Computed values

RPBE + harmonic transition-state theory on rescaled r²SCAN geometries and vibrations predicts that He migration by the interstitial mechanism in Ru2Al3 in I4/mmm (in the slowest direction, along [001]) (remark: not checked against measurements; most of the impurity would be trapped at vacancies, so a measured diffusivity would be lower; reaching this path from the most stable site may cost more) has a log₁₀[D(100 °C)/(m² s⁻¹)] of -21.2, a log₁₀[D(400 °C)/(m² s⁻¹)] of -14.3, a log₁₀[D(800 °C)/(m² s⁻¹)] of -11.2, an effective activation energy of diffusivity, −k_B d(ln D)/d(1/T), at 400 °C of 1.13 eV and a base-10 logarithm of the Arrhenius prefactor for diffusion in m²/s at 400 °C of -5.8.
r²SCAN + harmonic transition-state theory predicts that interstitial phosphorus (P_i) diffusion in hexagonal TaN in P-6m2 (ground state P_N with the N atom pushed out, slow axis [001]) (remark: not checked against measurements; the small cell strains the interstitial, raising its energy; the small cell strains the saddle, raising its energy; a lower path may have been missed; most of the impurity would be trapped at vacancies, so a measured diffusivity would be lower) has a log₁₀[D(100 °C)/(m² s⁻¹)] of -83.2, a log₁₀[D(400 °C)/(m² s⁻¹)] of -48.8, a log₁₀[D(800 °C)/(m² s⁻¹)] of -32.9, an effective activation energy of diffusivity, −k_B d(ln D)/d(1/T), at 400 °C of 5.71 eV and a base-10 logarithm of the Arrhenius prefactor for diffusion in m²/s at 400 °C of -6.1.